Calculated properties

Formula; Symmetry; Case; Functional; Remark; Formation energy [eV]
BaYPt2P2; P-3m1; neutral Ba vacancy, 24-atom cell, from the pure elements; PET-OMat-S (machine-learned potential); -; 2.98
monoclinic CsTlIn2I4; P2/m; neutral v_I defect (next to 1 Cs, 3 In and 2 Tl), supercell size: 32 atoms, reference: pure elements; PBEsol; -; 2.76
rhombohedral Sn2Ge3SiN8; R3m; neutral v_Sn defect (4-fold site), supercell size: 28 atoms, reference: pure elements; SCAN+rVV10; doubtful: it includes the strain energy of another functional's geometry; 7.47
triclinic Ag5In4; P-1; neutral v_Ag defect (next to 6 Ag and 6 In), In-rich case, periodic cell with 36 atoms; r2SCAN+D3(BJ)-ATM; doubtful: it includes the strain energy of another functional's geometry; 0.45
triclinic SbBrCl3; P1; neutral v_Cl defect (site 4 of 6), supercell size: 30 atoms, reference: pure elements; rVV10; -; 1.11
tetragonal Ba2Ag4BiAs3; P-4m2; neutral Kr_i defect, supercell size: 30 atoms, reference: pure elements; HSE06; doubtful: it includes the strain energy of another functional's geometry; 4.11
tetragonal Ti5CN4; I4/mmm; neutral v_Ti defect (next to 4 C and 2 N), supercell size: 50 atoms, reference: pure elements; PBEsol; -; 6.09
orthorhombic MnCrAlO4; Imma; neutral Cr_Al defect, supercell size: 28 atoms, reference: pure elements; PBEsol; -; 2.70